Simulation summary

| formula | symmetry | system | functional | remark | result |
|---|---|---|---|---|---|
| the gas-phase ion-pair formation e⁻ + n-C4F9 → C2F5⁻ + C2F4⁺ + e⁻ | - | parent molecule: nonafluorobutyl radical | PBE0-D3(BJ)//ωB97X-D3(BJ) | not checked against measurements | thermochemical threshold energy at 0 K 9.54 eV |
| wurtzite AlN | P63mc | Bi on Al's site, charge +2, no free-carrier scattering, 1e20 defects/cm³, averaged over directions | r2SCAN + T-matrix and Boltzmann transport | this method missed its lab check on dopants that give free carriers; the defect's scattering is probably a little low | lattice thermal conductivity at 300 K (with only the defect's force-constant change) 220 W/(m K) |
| amorphous In-Ga-Zn-O (In:Ga:Zn = 1:1:2) | - | O atom (bonded to 2 In, 1 Ga and 1 Zn at 1.82 to 2.27 Å), defect-free, melt-quenched sample 2 | LAK on r2SCAN geometries | such values missed their lab check; a learned potential made the glass | quadrupole coupling C_Q of ¹⁷O -2.89 MHz |
| gaseous TaF4(OSiMe3) | - | name: tetrafluoro(trimethylsiloxo)tantalum | ωB97M-V//ωB97X-D3(BJ) | not checked against measurements | vertical ionization energy 11.10 eV; adiabatic ionization energy (the cation is rearranged) 9.62 eV; adiabatic electron affinity 0.81 eV; anion vertical detachment energy 2.24 eV |
| gas-phase dissociative ionization e⁻ + HfCp(NH2) → HfCp + NH2⁺ + 2 e⁻ | - | - | PBE0-D3(BJ)//ωB97X-D3(BJ) | not checked against measurements | thermochemical threshold energy at 0 K 15.51 eV |
| the gas-phase reaction Ga(NMe2)(OiPr)2 → Ga(NMe2)(OiPr) + OiPr | - | - | a collision-limit estimate on ωB97M(2)//PBE0-D3(BJ) | not checked against measurements | log10 of an upper bound on the high-pressure rate constant in s⁻¹ (200 °C) -22.2; log10 of an upper bound on the high-pressure rate constant in s⁻¹ (300 °C) -14.8; log10 of an upper bound on the high-pressure rate constant in s⁻¹ (400 °C) -9.6 |
| amorphous InGaZnO4 generated with a cooling rate of 3 K/ps | - | O atom (neighbours Ga at 1.80 Å (which has 4 O), Zn at 1.96 Å (4 O), In at 2.16 Å (5 O)), pristine structure from quench run 1, 1 eV line broadening, absolute energy scale set by the measured peak of ZnO | LAK with a full core hole on r2SCAN geometries | such values missed their lab check; a learned potential made the glass | onset of the O K-edge absorption (where the cross-section reaches 0.25 Mb) 531.68 eV; centroid of the O K-edge absorption (over 528 to 548 eV) 538.61 eV; peak energy of the O K-edge absorption (1st of 6 peaks) 533.2 eV; peak energy of the O K-edge absorption (2nd of 6 peaks) 534.9 eV; peak energy of the O K-edge absorption (3rd of 6 peaks) 537.2 eV; peak energy of the O K-edge absorption (4th of 6 peaks) 543.5 eV |
| aqueous cleavage of the Si-O bond of SiF3-OSO2OH (a cluster model of SiO2 in sulfuric acid) by F⁻ | - | extra explicit waters: 3, etchant: 1 M, mechanism: associative | LC-ωPBE-D3(BJ)/SMD//B3LYP-D4 | this method missed its lab check; in ωB97M-V/SMD it lies below a neighboring minimum, so is no barrier from that side | Gibbs energy of the third transition state relative to the separated reactants (2 H transfers, 25 °C) -112.0 kJ/mol |